- interstitial O near the Al2O3/In0.5Ga0.5As(001) interface, the In0.5Ga0.5As being As-terminated, 8.6 Å into the In0.5Ga0.5As from interface 1, the upper As-terminated (001) face of In0.5Ga0.5As against Al2O3, bonded to 1 As + 1 Ga at charge 0, bonded to 2 Ga + 2 In at charge -2: r²SCAN (remark: one site in one model; one charge is only metastable; its depth differs with its charge; the same calculation in HSE06 missed its lab check) transition level above valence band of In0.5Ga0.5As (0/-2) 0.78 eV